Computed values

Q: What does r²SCAN give for Y4ScSb5(100) surface (space group I4/m) (4.8 Å film)?
A: The mean nearest-neighbor separation is 2.927 Å, the separation of the film's two opposite outermost atomic planes is 4.811 Å and the separation of the closest pair of atoms is 2.787 Å.

Q: What does r²SCAN give for silver chloride(11-20) surface (space group R3m) (8.4 Å film)?
A: The mean nearest-neighbor separation is 2.504 Å, the separation of the film's two opposite outermost atomic planes is 6.501 Å and the separation of the closest pair of atoms is 2.413 Å.

Task: estimate the HSE06 result for FrAlPo2(001) surface (space group C2/c) (12.3 Å film).
Answer: mean nearest-neighbor separation 3.000 Å, separation of the film's two opposite outermost atomic planes 11.15 Å and separation of the closest pair of atoms 2.530 Å

Task: estimate the r²SCAN result for SrHfB2C2(11-20) surface (space group P-3m1) (8.9 Å film).
Answer: mean nearest-neighbor separation 1.976 Å, separation of the film's two opposite outermost atomic planes 9.332 Å and separation of the closest pair of atoms 1.604 Å

Task: estimate the r²SCAN result for Ba3Pt7Ga2(100) surface (space group C2/m) (4.6 Å film).
Answer: mean nearest-neighbor separation 2.688 Å, separation of the film's two opposite outermost atomic planes 3.502 Å and separation of the closest pair of atoms 2.434 Å

Task: estimate the r2SCAN+D3(BJ) result for a sheet of VPtS4 (space group C2/m) (2 layers).
Answer: mean nearest-neighbor separation 2.346 Å, separation of the outermost nuclei along the surface normal 8.413 Å and mean interlayer d-spacing 5.408 Å

Task: estimate the PBEsol result for LaVN2(10-10) surface (space group P3121) (11.2 Å film).
Answer: mean nearest-neighbor separation 1.985 Å, separation of the film's two opposite outermost atomic planes 10.54 Å and separation of the closest pair of atoms 1.719 Å

Q: What does r²SCAN give for CoPt2Cu(11-20) surface (space group R3m) (5.3 Å film)?
A: The mean nearest-neighbor separation is 2.466 Å, the separation of the film's two opposite outermost atomic planes is 4.034 Å and the separation of the closest pair of atoms is 2.324 Å.

Q: What does r²SCAN give for TaIr2Cu(100) surface (space group I4/mmm) (7.9 Å film)?
A: The mean nearest-neighbor separation is 2.625 Å, the separation of the film's two opposite outermost atomic planes is 6.144 Å and the separation of the closest pair of atoms is 2.597 Å.

Q: What does r²SCAN give for MgYNi2Si2(11-20) surface (space group P-3m1) (6.0 Å film)?
A: The mean nearest-neighbor separation is 2.443 Å, the separation of the film's two opposite outermost atomic planes is 4.615 Å and the separation of the closest pair of atoms is 2.282 Å.

Q: What does r²SCAN give for CaSb(10-10) surface (space group P63/mmc) (4.1 Å film)?
A: The mean nearest-neighbor separation is 3.062 Å, the separation of the film's two opposite outermost atomic planes is 1.944 Å and the separation of the closest pair of atoms is 3.062 Å.

Task: estimate the r²SCAN result for YBiO4(001) surface (space group P2/c) (8.2 Å film).
Answer: mean nearest-neighbor separation 2.062 Å, separation of the film's two opposite outermost atomic planes 7.543 Å and separation of the closest pair of atoms 2.003 Å